{"formula": "Na2PdS2", "sg": "Cmc21", "xc": "DFT-PBEsol", "volume [Å3/atom]": 19.7}